Computed values

When the (100) surface plane of Cu2Se3Si [Cmc21, no. 36] (5.7 Å slab) is calculated with HISS, the ionization potential (IP) is 6.08 eV.

When Sn substituting for Zn (site 1 of 5) in CuZn15 [P-6m2] (1 in 45) is calculated with BEEF-vdW, the mean density of states in a window of roughly ±0.4 eV centred on E_F is 0.223 states/eV per atom.

We ran DFT (r2SCAN) on As2PdY [P4/nmm, no. 129] and found that its heat of formation is -0.98 eV per atom.

When the (001) surface plane of MnO5Se2 [C2/c, no. 15] (7.6 Å slab) is calculated with hybrid DFT (HSE06), the surface energy σ is 0.16 J m-2.